DFT results

formula, symmetry, functional, "superconducting temperature by isotropic Eliashberg theory, with spin-orbit coupling [K]"
Ac3ThBi4, "Pm-3m, cubic", "isotropic Eliashberg theory in PBEsol, with spin-orbit coupling", 0.0
Nb6Bi, "P4/nmm, tetragonal", "isotropic Eliashberg theory in PBEsol, with spin-orbit coupling", 9.6
Y2InTe4, R-3m, "isotropic Eliashberg theory in PBEsol, with spin-orbit coupling", 4.5